In3Al3As3N2Sb in Cm; DFT (r2SCAN) (remark: doubtful: the cell and its end members may not have kept one structure); In3Al3As5Sb–In3Al3N5Sb mixing energy (Cm endmembers as reference): 116.4 meV/atom